| Crystal | Case | Method | Remark | Result |
|---|---|---|---|---|
| a-In-Ga-Mg-O (In:Ga:Mg = 1:1:1) containing an H_i defect | 154-atom supercell, sample 1, E$_{F}$ at the CBM, referenced to ½H$_{2}$ | DD-PBE0 | a learned potential made the glass; not checked against measurements; corrected for the glass's own relaxation | min. E$_{f}$ over sites (charge state +1) -0.47 eV |
| interstitial H in amorphous In-Sn-Zn oxide (In:Sn:Zn = 4:1:1) | 150-atom sample no. 2, Fermi level at the conduction band minimum, against ½H2 | hybrid DFT (HSE06) | a learned potential made the glass; not checked against measurements | min. E$_{f}$ over sites (charge state +1) -1.59 eV; lowest formation energy over sites at charge -1, considering only hydride configurations at -1 0.99 eV |
| interstitial H in amorphous In-Zn oxide (In:Zn = 2:1) | 168-atom sample no. 3, Fermi level at the conduction band minimum, against ½H2 | HISS | a learned potential made the glass; not checked against measurements | lowest formation energy over sites at charge -1, considering only hydride configurations at -1 0.43 eV |
| H interstitial in an amorphous Sn-Zn mixed oxide (Sn:Zn = 1:2 by moles of metal) | 154-atom supercell, sample 2, E$_{F}$ at the CBM, referenced to ½H$_{2}$ | hybrid DFT (HSE06) | a learned potential made the glass; not checked against measurements; corrected for the glass's own relaxation | min. E$_{f}$ over sites (charge state +1) -1.27 eV |
| H at an interstitial site in low-density amorphous InGaZnO$_{4}$, ρ = 5.53 g cm⁻³ | 168-atom supercell, sample 3, E$_{F}$ at the CBM, referenced to ½H$_{2}$ | DD-PBE0 | a learned potential made the glass; not checked against measurements | min. E$_{f}$ over sites (charge state +1) -0.62 eV |
| a-In-Ga-Zn-O (In:Ga:Zn = 3:2:1) containing an H_i defect | 174-atom supercell, sample 3, E$_{F}$ at the CBM, referenced to ½H$_{2}$ | DD-PBE0 | a learned potential made the glass; not checked against measurements; includes a lasting rearrangement of the glass | lowest formation energy over all sites for a hydroxyl next to two trapped electrons at charge -1 0.16 eV |
| a-In-Si-Zn-O (In:Si:Zn = 3:1:2) containing an H_i defect | 145-atom supercell, sample 6, E$_{F}$ at the CBM, referenced to ½H$_{2}$ | HSE06 (relaxed in HSE06) | a learned potential made the glass; not checked against measurements | min. E$_{f}$ over sites (charge state +1) -0.81 eV; lowest formation energy over sites at charge -1, considering only hydride configurations at -1 0.48 eV |
| interstitial H in amorphous In-Ga-Zn oxide (In:Ga:Zn = 1:3:2) | 168-atom sample no. 2, Fermi level at the conduction band minimum, against ½H2 | HISS | a learned potential made the glass; not checked against measurements; includes a lasting rearrangement of the glass | lowest formation energy over all sites for a hydroxyl next to two trapped electrons at charge -1 -0.04 eV |